First-principles data

r2SCAN+rVV10 predicts that NF3/Cu2O(111), clean surface (associative (non-dissociative) adsorption at 0.81 nm⁻²) (remark: at best metastable, as a reacted form is lower in r2SCAN+rVV10) has a length of the shortest adsorbate-to-surface N-Cu bond of 1.92 Å and a maximum adsorption-induced F–N bond length change of 0.006 Å.